{"formula": "clean Si(100)-p(2×2) buckled-dimer surface after addition of 1.7 HF per nm²", "case": "recoil ejection of H from the surface, kick along the outward normal to the H atom, which has 1 H-Si bond to the surface and lies 0.07 Å below the highest atom, 1.18 nm² cell at 0 K", "xc": "r²SCAN molecular dynamics", "remark": "not checked against measurements", "estimated kinetic energy remaining in the outward motion of H once free of the surface, given a recoil of 3.681 eV [eV]": 0.09, "estimated kinetic energy remaining in the outward motion of H once free of the surface, given a recoil of 5.176 eV [eV]": 1.64}